Computed values

Calculations on monoclinic CdMgZn2O4 (No. 6) with GGA-PBEsol yield a density of 5.346 g/cm³, a mean distance to the nearest neighbour of 1.992 Å, a lattice constant a of 5.356 Å, a lattice constant b of 3.315 Å, a lattice constant c of 5.799 Å and a β of the conventional cell of 90.63 °.
Calculations on rhombohedral YInAl2O6 (No. 155) with GGA-PBE yield a density of 5.666 g/cm³, a mean distance to the nearest neighbour of 1.966 Å, a lattice constant a of 5.275 Å, a lattice constant c of 12.91 Å, a mean distance from Y to its 3 nearest neighbours of 2.193 Å and a mean distance from In to its 3 nearest neighbours of 2.118 Å.
Calculations on Ba3SnO5 (I4/mcm) with GGA-PBEsol yield a density of 6.284 g/cm³, a mean distance to the nearest neighbour of 2.283 Å, a lattice constant a of 7.229 Å, a lattice constant c of 12.35 Å and a mean distance from Sn to its 4 nearest neighbours of 1.956 Å.
With r²SCAN, we obtain for triclinic Na2H6SeSO10 (No. 1) a density of 2.420 g/cm³, a mean distance to the nearest neighbour of 1.343 Å, a lattice constant a of 5.537 Å, a lattice constant b of 5.584 Å, a lattice constant c of 8.050 Å and a mean distance from S to its 4 nearest neighbours of 1.490 Å.
With r²SCAN, we obtain for monoclinic Mg2ZnCd3O6 (No. 8) a density of 5.423 g/cm³, a mean distance to the nearest neighbour of 2.025 Å, a lattice constant a of 12.66 Å, a lattice constant b of 3.403 Å, a lattice constant c of 8.011 Å and a β of the conventional cell of 103.9 °.
Calculations on monoclinic Sc3InGaN5 (No. 8) with GGA-PBE yield a density of 5.619 g/cm³, a mean distance to the nearest neighbour of 2.188 Å, a lattice constant a of 10.07 Å, a lattice constant b of 4.539 Å, a lattice constant c of 7.086 Å and a β of the conventional cell of 134.7 °.
With GGA-PBEsol, we obtain for rhombohedral Hg2Zn8SeS5Te4 (No. 160) (remark: doubtful: the k-mesh, or the interpolation on it, may be too coarse) a density of 5.724 g/cm³, a mean distance to the nearest neighbour of 2.434 Å, a lattice constant a of 4.100 Å, a lattice constant c of 100.1 Å, a mean distance from Se to its 4 nearest neighbours of 2.472 Å and a mean distance from S to its 4 nearest neighbours of 2.409 Å.
With GGA-PBE, we obtain for ZnCdO2 (P4/mmm) a density of 7.170 g/cm³, a mean distance to the nearest neighbour of 2.294 Å, a mean distance from Cd to its 6 nearest neighbours of 2.299 Å and a mean distance from Zn to its 6 nearest neighbours of 2.299 Å.
Calculations on YScAl2N4 (Pmmm) with r²SCAN yield a density of 4.585 g/cm³, a mean distance to the nearest neighbour of 2.184 Å, a lattice constant a of 3.137 Å, a lattice constant b of 4.465 Å, a lattice constant c of 6.305 Å and a mean distance from Sc to its 6 nearest neighbours of 2.183 Å.
Calculations on hexagonal TiNiSi (No. 189) with GGA-PBEsol yield a density of 5.792 g/cm³, a mean distance to the nearest neighbour of 2.376 Å, a lattice constant a of 6.105 Å, a lattice constant c of 3.587 Å and a mean distance from Si to its 12 nearest neighbours of 2.631 Å.
Calculations on Ca3MgSe4 (Pm-3m) with r²SCAN yield a density of 3.829 g/cm³, a mean distance to the nearest neighbour of 2.922 Å, a lattice constant a of 5.845 Å, a mean distance from Mg to its 6 nearest neighbours of 2.922 Å and a mean distance from Ca to its 6 nearest neighbours of 2.922 Å.
With GGA-PBE, we obtain for monoclinic ScInGa2O6 (No. 8) a density of 5.234 g/cm³, a mean distance to the nearest neighbour of 1.917 Å, a lattice constant a of 13.11 Å, a lattice constant b of 3.232 Å, a lattice constant c of 6.056 Å and a β of the conventional cell of 102.2 °.